First-principles data

According to ωB97M-V//ωB97X-D3(BJ), Cl⁺ fragment ion production via e⁻ + HfOCl → HfO + Cl⁺ + 2e⁻ in the gas phase (remark: not checked against measurements) has a thermodynamic energy threshold E_thr at 0 K of 17.16 eV.

At the HSE06 on r2SCAN+rVV10 geometries level, a vacuum-separated HfO2 (010) slab containing 6 cation planes and constructed from the nonpolar orthorhombic structure (space group Pbcn) (pristine surface, indexed using lattice parameters 4.9, 5.7 and 5.2 Å) (remark: not checked against measurements; the k-mesh can miss a band edge) shows an ionization energy averaged over both surfaces of 8.02 eV, a mean electron affinity of the two faces of 2.23 eV and a calculated bandgap (counting any surface states) of 5.79 eV.

According to binary-encounter-Bethe (BEB) theory on Hartree-Fock orbitals with an ωB97M-V threshold, gaseous GeCl(OMe) (name: chloro(methoxo)germanium) (remark: not checked against measurements) has a k_iz (Maxwellian, T_e = 2 eV) of 2.1e-16 m³/s, a k_iz (Maxwellian, T_e = 3 eV) of 1.9e-15 m³/s, a k_iz (Maxwellian, T_e = 5 eV) of 1.3e-14 m³/s and a k_iz (Maxwellian, T_e = 10 eV) of 7.1e-14 m³/s.

At the ωB97M-V//r2SCAN+rVV10 level, pyrrole adsorbed on bare anatase TiO2(101) (0.86 intact molecules per nm²) shows an adsorption energy E_ads (negative = exothermic) of -0.90 eV.

At the r2SCAN+rVV10 level, a free-standing (001) slab of polar orthorhombic (Pca21) ZrO2 with 6 cation layers (polar axis along c, 3 H2O adsorbed on each surface and 1 H⁺ transferred from the positive to the negative surface per 27 Å² cell) (remark: not checked against measurements) shows a bulk-normalized polar displacement at the slab center (component along the bulk polarization) of 108 %, a magnitude of the in-plane cation–anion polar displacement at the film center of 0.005 angstrom and a polar shift of the cation sublattice against the anion sublattice at the slab center, toward the positive face of 0.313 angstrom.

At the CCSD(T)//PBE0-D3(BJ) level, the gas-phase reaction SiH3(nBu) → SiH3 + nBu shows a bond-breaking enthalpy at 298 K of 353.9 kJ/mol.

At the transition-state theory on optB88-vdW//r2SCAN+rVV10 level, the reaction OH* + imidazole → N2C3H3* + H2O on OH-terminated amorphous Al2O3 (7.2 OH nm⁻²) (supercell area 1.11 nm², p_gas = 10 Pa) (remark: not checked against measurements; one patch of a glass that a learned potential made; other bonds change too; the slab has a lower form) shows an E_a,des of the gaseous product at 250 °C (Arrhenius) of 0.85 eV and a log10 of the desorption rate constant of the gaseous product in s⁻¹ at 250 °C of 8.2.

According to B2GP-PLYP-D3(BJ)//ωB97X-D3(BJ), gaseous SiCl3(OH) (name: trichloro(hydroxy)silane) (remark: not checked against measurements) has a vertical ionization potential of 11.75 eV, an adiabatic ionization energy of 11.17 eV, an electron affinity (adiabatic) of 0.40 eV and a vertical photodetachment energy of the anion of 2.74 eV.

At the PBE0-D3(BJ)//ωB97X-D3(BJ) level, the gas-phase dissociative ionization e⁻ + GaMe2(OEt) → GaMe(OEt) + CH3⁺ + 2 e⁻ (remark: not checked against measurements) shows a thermodynamic energy threshold E_thr at 0 K of 13.08 eV.

At the harmonic transition-state theory on RPBE//rev-vdW-DF2 level, CHOH(ads) → HCO(ads) + H(ads) on the Mo(321) surface shows a log10 k_f(200 °C) in s⁻¹ of 9.5, a log10 k_f(300 °C) in s⁻¹ of 10.1, a log10 k_f(400 °C) in s⁻¹ of 10.6 and a log₁₀(k_−1/s⁻¹), reverse step, per site with θ = 1 for each reacting adsorbate, T = 300 °C of -4.4.

At the LAK on r2SCAN geometries level, an O atom (neighbours Ga at 1.86 Å (which has 5 O), Ga at 1.96 Å (5 O), Zn at 2.00 Å (5 O); 2.21 Å from the defect) at an O vacancy holding one H (charge 0; as H on metal; the missing O was bonded to 2 Ga; nearest metals Ga at 1.8 Å, Ga at 2.5 Å, Zn at 2.7 Å, Ga at 2.8 Å and Zn at 3.0 Å) in amorphous phase of In-Ga-Zn-O with 1:4:1 cation stoichiometry (remark: not checked against measurements; a learned potential made the glass; this form is never the stable one in HSE06) shows a ¹⁷O isotropic hyperfine coupling constant of -78.0 MHz, a ¹⁷O hyperfine principal value (smallest in magnitude) of -55.0 MHz, a principal ¹⁷O hyperfine coupling constant of intermediate magnitude of -56.0 MHz and a largest-magnitude principal value of the ¹⁷O hyperfine tensor of -124 MHz.

According to HSE06 band edges on the r2SCAN+rVV10 line-up, the W(110)/P21/c-Hf0.5Zr0.5O2(001)/W(110) heterostructure in short circuit (8 cation planes thick, ordered alloy, clamped to the polar phase's lattice, twofold axis a along the polar phase's long axis, bcc W strained to fit the film, abrupt single-domain model) (remark: this method missed its lab check) has an interfacial E_C − E_F (top and bottom average) of 1.47 eV and a valence band offset to the electrode Fermi level, averaged over both interfaces of 3.97 eV.

According to B2GP-PLYP-D3(BJ)//ωB97X-D3(BJ), the gas-phase dissociative ionization e⁻ + InMe(OiPr) → In(OiPr)⁺ + CH3 + 2 e⁻ (remark: not checked against measurements) has a thermodynamic energy threshold E_thr at 0 K of 8.81 eV.

At the harmonic transition-state theory on r2SCAN+rVV10//rev-vdW-DF2 level, CH3CH(CH2)CH3 ligand loss from adsorbed Al(CH3CH(CH2)CH3)(acac) giving surface-bound Al(acac) and CH3CH(CH2)CH3 species on NiAl(110) (Al/Ni-terminated) (acac: acetylacetonate) (remark: the same calculation in rev-vdW-DF2 missed its lab check on barriers) shows a log10 k_f(200 °C) in s⁻¹ of 2.9, a log10 k_f(300 °C) in s⁻¹ of 4.7, a log10 k_f(400 °C) in s⁻¹ of 5.9 and a log₁₀(k_−1/s⁻¹), reverse step, per site with θ = 1 for each reacting adsorbate, T = 300 °C of 9.1.

At the ωB97M-V/SMD//B3LYP-D4 level, H3O⁺-assisted cleavage of the Zr–N bond in ZrF3-NHZr(OH)3 (a model cluster for the oxidized zirconium nitride surface) by HF in water (pathway with the new ligand coordinating to the metal first, 3 additional explicit waters, preformed etchant complex at 1 mol/L) (remark: this method missed its lab check; includes the metal's uptake of water; the metal may hold too few waters; forms with a further bridge, which can be much lower, were left out) shows a ΔG of the reactant complex vs. separated reactants (25 °C) of -205.3 kJ/mol, a ΔG of TS1 for Zr-F bond formation at 25 °C with respect to the separate reactants of -178.5 kJ/mol, a ΔG of the intermediate vs. separated reactants (bond intact, new ligand other than H2O on the metal, 25 °C) of -244.5 kJ/mol, a G(TS2) − G(separated reactants) for Zr–N bond breaking with H transfer at 25 °C of -181.5 kJ/mol and a free energy of the product complex with respect to the isolated reactants at 25 °C of -280.8 kJ/mol.

At the HSE level, a Si dopant on a Mo site (Si_Mo) in 2H-molybdenum ditelluride in P6_3/mmc (chemical potentials referenced to the elemental phases) (remark: a hybrid suits this metal reservoir poorly; not checked against measurements) shows an E_form (E_F at midgap) of 2.81 eV, a favored charge state for the Fermi level at the gap center of 0.00 e, an E_form at the VBM (q = +1) of 2.52 eV, an E_form at the VBM (q = 0) of 2.81 eV, an E_form at the VBM (q = -1) of 3.43 eV and an E_form at the VBM (q = -2) of 4.56 eV.

At the GGA-PBEsol level, W_6 on unpassivated Si(100) p(2×2) (buckled-dimer reconstruction) (lowest-energy structure found, unreacted with the surface) (remark: the same calculation in r2SCAN+rVV10 missed its lab check; an atom lies within the surface; rests on an intact structure that is metastable against reacting with the surface) shows a per-atom energy with the bulk metal as zero of 1.62 eV, an average energy per atom needed to remove all atoms of the cluster from the surface to vacuum as free atoms of 7.53 eV, a binding energy relative to separate adsorbed clusters of 4 and 2 atoms (positive if bound) of 2.09 eV and a binding energy relative to separate adsorbed clusters of 3 and 3 atoms (positive if bound) of 2.53 eV.

At the r2SCAN with a full core hole level, an O atom (of a hydroxyl; neighbours In at 2.10 Å (which has 6 O), In at 2.20 Å (6 O), In at 2.27 Å (6 O); H at 1.037 Å; 1.04 Å from the defect) at interstitial H (charge +1; as a hydroxyl; nearest metals In at 2.5 Å, In at 2.6 Å, In at 2.8 Å, In at 2.9 Å and In at 2.9 Å) in amorphous phase of In-Ga-Zn-O with 10:1:1 cation stoichiometry (remark: such values missed their lab check; a learned potential made the glass; the structure isn't a minimum in HSE06; includes a lasting rearrangement of the glass) shows an O K-edge XAS onset shift vs. the same atom in the defect-free structure of 1.07 eV and a change in oxygen K-edge X-ray absorption centroid energy from that of the same atom without the defect of 0.84 eV.

At the CCSD(T)//ωB97X-D3(BJ) level, gaseous AlMePh (name: methyl(phenyl)aluminium) (remark: not checked against measurements) shows a vertical ionization potential of 6.96 eV, an adiabatic ionization energy of 6.11 eV, an EA (vertical) of 0.87 eV, an electron affinity (adiabatic) of 1.23 eV and a vertical photodetachment energy of the anion of 1.50 eV.

According to HISS, a single F-for-O substitution in an amorphous oxide with cation composition In:Ga:Zn = 1:3:2 (at the oxygen site bound to gallium at 1.86 and 1.89 Å and to indium at 2.19 Å before defect formation) (remark: a learned potential made the glass; not checked against measurements; one site in one model) has a reaction energy E_r for occupying the vacant O site from ½F2 (charge state going from 0 to +1, electron chemical potential at the CBM, negative if downhill) of -4.21 eV and a reaction energy E_r for occupying the vacant O site from ½F2 (charge state going from +2 to +1, electron chemical potential at the CBM, negative if downhill) of -5.97 eV.

According to r²SCAN, a Ga atom (with a share of the trapped electrons; neighbours O at 1.90, 1.90, 2.00 and 2.16 Å; nearest metal In at 2.65 Å; 3.3 Å from the defect) at interstitial H (charge -1; as a hydroxyl; nearest metals Ga at 2.5 Å, Ga at 2.5 Å, Ga at 2.5 Å, In at 2.5 Å and Ga at 3.1 Å) in amorphous In-Ga oxide (In:Ga = 1:1) (remark: not checked against measurements; a learned potential made the glass; metals trap two of the electrons, and in HSE06 such forms are almost never as stable as charge +1; includes a lasting rearrangement of the glass; without the cell's charged background, about 0.2 eV higher per unit of positive charge; with the core hole its sign may differ) has an initial-state Ga 1s binding energy relative to the average for gallium in the defect-free film of 0.12 eV and an initial-state gallium 1s core-electron binding energy minus that of the same atom without the defect of 0.18 eV.

According to TASK, an O vacancy decorated with NH near the interface of amorphous HfO2 on amorphous InGa3Zn2O8 (at a depth of 0.7 Å in amorphous InGa3Zn2O8 from interface 1) (remark: one site in one model; shallow levels aren't counted; the passivant doesn't stay bonded at the defect; includes a wider rearrangement of the stack) has a lowest-formation-energy charge state with the Fermi level at the valence band edge of amorphous InGa3Zn2O8 of 4 e and a q at E_F = E_CBM of amorphous InGa3Zn2O8 of 0.00 e.

At the ωB97M-V//r2SCAN+rVV10 with a CCSD(T) cluster correction level, the reaction O-H* + SiH3(NSi2H6) → O-SiH3* + disilazane (first ligand exchange) on α-cristobalite SiO2(101) surface with a single-silanol density of 4.9 nm⁻² (cell cross-section 1.63 nm² parallel to the surface) (remark: not checked against measurements) shows an adsorption energy prior to reaction, negative for binding of -0.52 eV, an overall reaction energy, from separated reactants to separated products of -0.51 eV, a reaction energy ΔE, separated reactants → adsorbed products (before desorption) of -0.97 eV and a desorption energy of the gaseous product of 0.46 eV.

According to RPBE on rescaled rev-vdW-DF2 geometries, O in place of one Ir atom 0.6 Å below the Si-terminated IrSi(011) surface (axes b < a < c, O relaxes off the site) (remark: the same calculation in rev-vdW-DF2 missed its lab check on pure metals) has a substitution energy of O for Ir (O referenced to gas-phase H2O minus H2, Ir to solid Ir) of 0.90 eV and an E_seg (vs. equivalent site 3.5 Å deep, negative when this site is preferred) of -1.40 eV.